- Ba3Mg3Zn8 (Immm): r2SCAN E_form -0.15 eV/atom
- Ba3Fe2TiO9 (P-3m1, trigonal): r2SCAN+U electron effective mass 5.60 m0
- TiAgZn2 (P4/mmm, tetragonal): r2SCAN number of electrons in occupied 3d states per Ti atom 3.2, centroid of the occupied Ti 3d PDOS (E_F = 0) -1.53 eV, number of electrons in occupied 4d states per Ag atom 9.9, centroid of the occupied Ag 4d PDOS (E_F = 0) -5.22 eV, number of electrons in occupied 3d states per Zn atom 10, centroid of the occupied Zn 3d PDOS (E_F = 0) -7.48 eV
- TiPd4Al (C2/m, monoclinic): r2SCAN number of electrons in occupied 3d states per Ti atom 2.7, centroid of the occupied Ti 3d PDOS (E_F = 0) -2.68 eV, number of electrons in occupied 4d states per Pd atom 9.3, centroid of the occupied Pd 4d PDOS (E_F = 0) -3.39 eV, number of electrons in occupied 3p states per Al atom 2.2, centroid of the occupied Al 3p PDOS (E_F = 0) -3.82 eV
- Mg2Rh4GaSn (P4/mmm, tetragonal): r2SCAN electronic density of states N(E_F) with SO coupling 0.19 per eV per atom
- stannic fluoride (SnF4) (I4_1/a, tetragonal): r2SCAN elastic constant C16 6.2 GPa
- SrMgCr(PO4)2 (P-1, triclinic): HSE06 calculated band gap 4.26 eV
- platinum (Pt) (I4/mmm, tetragonal): r2SCAN unscreened plasma frequency 10.14 eV, Fermi-surface rms average of v_F 7.54 ×10⁵ m/s, bulk resistivity × electron mean free path 3.87 ×10⁻¹⁶ Ω m², lowest Drude plasma frequency 9.89 eV, ω_p,max 10.62 eV, resistivity–mean free path product along the best axis 3.44 ×10⁻¹⁶ Ω m² [experimental value: Pt (fcc, Fm-3m): plasma energy 5.15 eV (optical)]